Simulation summary

## one N atom replacing one O atom in amorphous In-Ga-Zn oxide (In:Ga:Zn atomic ratio 1:1:2), relative to half a molecule each of N₂ and O₂, electron chemical potential at the CBM, O site with original nearest neighbours Zn at 1.97, 2.07 Å and In at 2.13, 2.29 Å
r2SCAN results
remark: a learned potential made the glass; not checked against measurements, and a related check on crystals missed; a single hole may be bound too weakly; one site in one model
E^f (q = 0): 4.74 eV

## Ir(111) with adsorbed PF₂
RPBE//rev-vdW-DF2 results
remark: the same calculation in rev-vdW-DF2 missed its lab check
formation energy relative to HF(g), PH₃(g) and H₂(g): -2.17 eV

## SiOC(CH3)(CHC(CH3)(O)) adsorbed on Co(0001)
RPBE//rev-vdW-DF2 results
remark: the same calculation in rev-vdW-DF2 missed its lab check; some starts fell apart, so it may be short-lived
energy of formation from CH₄(g), H₂O(g), SiH₄(g) and H₂(g): 6.20 eV

## O_i in low-density a-InGaZnO₄ (ρ = 5.53 g/cm³), at a site where it rests at charge 0 as a peroxide ion, with O bonded to Zn at 1.98 Å, In at 2.17 Å, and O bonded to Ga at 1.99 Å, Zn at 2.05 Å, In at 2.57 Å, Fermi level at the conduction band minimum, against ½O2
DD-PBE0 results
remark: a learned potential made the glass; not checked against measurements, and a related check on crystals missed; a single hole may be bound too weakly; one site in one model
E^f (q = -1): 0.26 eV

## O vacancy in the interfacial region between Al₂O₃ and the As-terminated In₀.₅Ga₀.₅As(001) substrate, 1.0 Å into the amorphous Al2O3 from interface 1, the upper As-terminated (001) face of In0.5Ga0.5As against Al2O3, at a site bonded to 3 Al, Fermi level at the VBM of In0.5Ga0.5As, against O2 molecules
HISS results
remark: one site in one model; includes a wider rearrangement of the stack; not converged with the cell's size; not checked against measurements
defect formation energy E_f for q = 0: 5.08 eV

## atomic Ni adsorbed on Al/Ni-terminated NiAl(110) precovered with 4.3 CN per nm², 0.94 nm² cell
r2SCAN+rVV10//rev-vdW-DF2 results
remark: the same calculation in rev-vdW-DF2 missed its lab check on clean surfaces; the search may have missed a lower arrangement of the layer
formation energy with solid elemental Ni as reference: 0.06 eV
adsorption energy difference from the bare surface (positive if weaker): -1.14 eV

## CH3CH2CH2CH2 adsorbed on Mo/Si-terminated tetragonal MoSi2(110)
r2SCAN+rVV10//rev-vdW-DF2 results
remark: the same calculation in rev-vdW-DF2 missed its lab check
formation energy w.r.t. CH₄(g) + H₂(g): 2.22 eV

## Ni(CH3CH(CH2)NCHCHNCH(CH3)CH3) adsorbed on Ni-terminated δ-Ni2Si(100) (axes b < a < c)
rev-vdW-DF2 results
remark: this method missed its lab check
E_form using solid Ni and CH₄, NH₃ and H₂ gases as references: 6.52 eV

## O adatom on Mo(110) precovered with 8.9 C atoms per nm², in-plane cell area 1.12 nm²
r2SCAN+rVV10//rev-vdW-DF2 results
remark: the same calculation in rev-vdW-DF2 missed its lab check on clean surfaces; the surface itself rearranges; the layer has a lower arrangement that the search missed; may include a further rebuilding of the surface
formation energy w.r.t. H₂O(g) + H₂(g): -2.21 eV
adsorption energy difference from the bare surface (positive if weaker): -0.29 eV

## Rh(211) with adsorbed CCHCC
optB88-vdW//rev-vdW-DF2 results
remark: the same calculation in rev-vdW-DF2 missed its lab check
formation energy w.r.t. CH₄(g) + H₂(g): 5.12 eV

## F on O's site in amorphous In-Ga-Zn oxide (In:Ga:Zn = 2:3:1), at an O site originally bonded to Ga at 1.87 Å, In at 2.12 Å, In at 2.14 Å, Fermi level at the conduction band minimum, against ½F2 and ½O2
DD-PBE0 results
remark: a learned potential made the glass; not checked against measurements; one site in one model
E^f (q = +1): -0.70 eV

## Ti(HN(CH₃)₂)(NH₂)/TiN(100) (N/Ti-terminated)
optB88-vdW//rev-vdW-DF2 results
remark: the same calculation in rev-vdW-DF2 missed its lab check
E_form using solid Ti and CH₄, NH₃ and H₂ gases as references: 0.66 eV

## Ru(CH3C(CH)CHC(CH2)CH3)(EtCp) adsorbed on Ru(0001)
RPBE//rev-vdW-DF2 results
remark: the same calculation in rev-vdW-DF2 missed its lab check; some starts fell apart, so it may be short-lived
formation energy relative to Ru(s), CH₄(g) and H₂(g): 15.25 eV

## self-trapped holes (a peroxide at charge +2) in amorphous In-Zn oxide (In:Zn = 1:2), on atoms within a few Å of an O site at the top of the valence band, originally bonded to Zn at 1.93 Å, Zn at 1.97 Å, Zn at 2.00 Å, Zn at 2.03 Å, Fermi level at the conduction band minimum, against the perfect film
DD-PBE0 results
remark: a learned potential made the glass; not checked against measurements, and a related check on crystals missed; one site in one model
E^f (q = +2): 3.94 eV

## F on O's site in amorphous In-Zn oxide (In:Zn = 5:1), mean over sites, Fermi level at the conduction band minimum, against ½F2 and ½O2
HSE06 results
remark: a learned potential made the glass; not checked against measurements; some sites trap no further electrons; some of its traps are shallow in r2SCAN, and may ionise in a larger cell
E^f (q = -1): 0.73 eV

## SiClOH adsorbed on CsCl-type RuSi(110) with Ru/Si termination
optB88-vdW//rev-vdW-DF2 results
remark: the same calculation in rev-vdW-DF2 missed its lab check
energy of formation from H₂O(g), SiH₄(g), HCl(g) and H₂(g): -2.74 eV

## a-In-Ga-Zn-O (In:Ga:Zn = 5:1:3) containing an O_i defect, at a site where it rests at charge 0 as a peroxide ion, with O bonded to In at 2.15 Å, In at 2.15 Å, Ga at 2.33 Å, and O bonded to Ga at 1.91 Å, In at 2.51 Å, Fermi level at the conduction band minimum, against ½O2
r2SCAN results
remark: a learned potential made the glass; not checked against measurements, and a related check on crystals missed; a single hole may be bound too weakly; one site in one model
E^f (q = -1): 0.24 eV

## CH3C(C)NCCH adsorbed on Co/Si-terminated CoSi(100)
RPBE//rev-vdW-DF2 results
remark: the same calculation in rev-vdW-DF2 missed its lab check
formation energy relative to CH₄(g), NH₃(g) and H₂(g): 8.58 eV

## adsorbed CH₃CHCH₃ on the Al-terminated γ-TiAl(110) surface
RPBE//rev-vdW-DF2 results
remark: the same calculation in rev-vdW-DF2 missed its lab check
formation energy w.r.t. CH₄(g) + H₂(g): 2.62 eV

## vacant O site near the boundary between non-crystalline Al₂O₃ and non-crystalline In₃GaZn₂O₈, distance to interface 2 = 0.6 Å, in a-In₃GaZn₂O₈, neighbors 1 × Al, 1 × Ga, 1 × In, EF − E_VBM(a-In₃GaZn₂O₈) = 0, μ from the O₂ molecule
HSE06 results
remark: one site in one model; not converged with the cell's size; a lower structure may be missing; not checked against measurements
defect formation energy E_f for q = +2: -0.39 eV

## one N atom replacing one O atom in amorphous In-Ga-Zn oxide (In:Ga:Zn atomic ratio 10:1:1), at an O site originally bonded to In at 2.08 Å, Zn at 2.09 Å, In at 2.11 Å, In at 2.52 Å, Fermi level at the conduction band minimum, against ½N2 and ½O2
HISS results
remark: a learned potential made the glass; not checked against measurements, and a related check on crystals missed; a single hole may be bound too weakly; one site in one model; may include the glass's own relaxation
E^f (q = 0): 5.14 eV

## oxygen vacancy in 2:1:2 amorphous In-Ga-Zn oxide (In:Ga:Zn cation ratio), mean over sites, EF = E_CBM, vs. ½O₂
HISS results
remark: a learned potential made the glass; not checked against measurements
E^f (q = +2): 3.86 eV

## CH₂NCH(ads) on β-Mo₂N(001) (Mo/N-term.)
r2SCAN+rVV10//rev-vdW-DF2 results
remark: the same calculation in rev-vdW-DF2 missed its lab check; the program warned about an electronic state
formation energy relative to CH₄(g), NH₃(g) and H₂(g): 1.53 eV

## Ta(NH₃)Cl₃/ε-TaN(10-11) (N-terminated surface)
r2SCAN+rVV10//rev-vdW-DF2 results
remark: the same calculation in rev-vdW-DF2 missed its lab check
E_form using solid Ta and HCl, NH₃ and H₂ gases as references: -7.35 eV